Simulation summary

r2SCAN + T-matrix and Boltzmann transport gives interstitial platinum (Ptᵢ) in AlN (aluminum nitride) (direction-averaged, at a neutral defect density of 1e20 cm^-3) (remark: this method missed its lab check) a lattice thermal conductivity reduction at 300 K of 78 % and a defect-induced thermal resistivity at 300 K of 10 m K/kW. PBEsol (partly with r2SCAN force constants) + T-matrix and Boltzmann transport gives interstitial P in zinc-blende AlAs [F-43m] (charge -1, no free-carrier scattering, 1e20 defects/cm³) (remark: the same calculation in r2SCAN missed its lab check on dopants that give free carriers; the defect's scattering is probably a little low; from a small supercell, whose images affect the defect strongly) a lattice thermal conductivity reduction at 300 K of 65 % and a defect-induced thermal resistivity at 300 K of 27 m K/kW. r2SCAN + T-matrix and Boltzmann transport predicts that a boron substitutional on indium (B_In) in c-indium(III) oxide (C2-symmetric In site, q = +3, 1 unpaired electron(s), off-centre B, no free-carrier scattering, 1×10²⁰ cm⁻³) (remark: this method missed its lab check on dopants that give free carriers; the defect's scattering is probably a little low; leaves out scattering by the defect's spin or reorientation) has a lattice thermal conductivity reduction at 300 K of 28 % and a defect-induced thermal resistivity at 300 K of 29 m K/kW. PBEsol (partly with r2SCAN force constants) + T-matrix and Boltzmann transport predicts that Co on C's site in 3C-SiC [F-43m] (charge +2, 1 unpaired electron, Co relaxed off the site, like an interstitial beside a vacancy, no free-carrier scattering, 1e20 defects/cm³) (remark: the same calculation in r2SCAN missed its lab check on dopants that give free carriers; the defect's scattering is probably a little low; leaves out scattering by the defect's spin or reorientation; may not be converged in the phonon mesh; from a small supercell, whose images affect the defect strongly; the force constants are rough; sensitive to a small gap between the defect's levels) has a lattice thermal conductivity reduction at 300 K of 69 % and a defect-induced thermal resistivity at 300 K of 4.6 m K/kW.